Simulation summary

| Formula | Space group | Method | Remark | Energy of mixing from VO2 and HfO2 in the P42/mnm structure [meV/atom] |
|---|---|---|---|---|
| VHfO₄ | No. 109 | DFT (PBEsol) | doubtful: the cell and its end members may not have kept one structure | 72.77 |